Calculated properties

We ran r2SCAN+rVV10 on the α-Ta(111)/hexagonal K₃Sb(101̄0) interface (remark: this method failed a lab check: work of separation) and found that its work of separation W_sep is 1.02 J m⁻².